Computed values

Q: What does RPBE//rev-vdW-DF2 give for the reaction cyclo[CH(SiCl3)CHCHCHCH]* → (Cp)* + SiCl3* on Sc/Si-terminated ScSi(010) (axes c < a < b) (remark: not checked against measurements)?
A: The reaction energy (each species adsorbed separately) is -2.47 eV.